First-principles data

At the r2SCAN+U level, Mn7O8(PO4) in I41/acd, #142 shows a net magnetization of 1.50 μ_B/atom.

According to GGA-PBEsol, Ti3Mn6Al2Si2 in R-3m has a mass per unit volume of 6.17 g/cm3, a decomposition energy (negative if stable) of 60 meV/atom and a density of states at the Fermi level of 0.75 per eV per atom.